Simulation summary

formula  symmetry  case  functional  result
Sn2Ge3  R-3m  -  r2SCAN  density of states within about 0.2 eV of the Fermi level 0.064 states/eV per atom
La3Zn2Ge  P4/mmm  -  r2SCAN  density of states within about 0.2 eV of the Fermi level 0.979 states/eV per atom; Drude plasma energy (mean over directions) 3.629 eV; Drude plasma energy (in the basal plane) 3.998 eV; Drude plasma energy (along c) 2.747 eV; resistivity times mean free path, ρλ (mean over directions) 14.67 10⁻¹⁶ Ω m²; resistivity times mean free path, ρλ (in the basal plane) 11.96 10⁻¹⁶ Ω m²
TiMo4AlC2  P-6m2  -  r2SCAN+SOC  density of states within about 0.2 eV of the Fermi level 0.542 states/eV per atom
trigonal HfTi2SSe5  P3m1, #156  -  r2SCAN+D3(BJ)  density of states within about 0.2 eV of the Fermi level 0.144 states/eV per atom
tetragonal WPd6Zn  P4/mmm, #123  -  HSE06  density of states within about 0.2 eV of the Fermi level 0.230 states/eV per atom
1T-TaS2  P-3m1  -  rVV10  density of states within about 0.2 eV of the Fermi level 0.540 states/eV per atom; mean Fermi velocity 4.987 10⁵ m/s
tetragonal GeP (germanium phosphide)  I4mm, #107  lattice parameters set to SnP values  PBEsol  density of states within about 0.2 eV of the Fermi level 0.310 states/eV per atom; mean Fermi velocity 11.17 10⁵ m/s
tetragonal SrAu4ZnIn  I-4m2, #119  -  HSE06  density of states within about 0.2 eV of the Fermi level 0.337 states/eV per atom